| crystal | symmetry | system | method | strain-induced change in total energy [meV per atom] | uniaxial stress (+ tensile, − compressive) [GPa] |
|---|---|---|---|---|---|
| GaAl3O6 | R3, #146 | +4.5% [0001] uniaxial strain, lateral dimensions fixed | GGA-PBEsol | 22.27 | 18.00 |